First-principles data

Crystal  Symmetry  Case  Theory  Average isomer shift relative to CaSnO3 or SnO2 [mm/s]
orthorhombic Ca2RhSn6  Amm2  119Sn Mössbauer spectroscopy  r2SCAN  2.14